DFT results

gas-phase ligand exchange MnCp2 + Al(CH3)3 → Mn(CH3)Cp + Al(CH3)2Cp / PBE0-D3(BJ)//ωB97X-D3(BJ) (remark: not checked against measurements; a ground state's spin is unsure) / 298 K reaction enthalpy 48.9 kJ mol⁻¹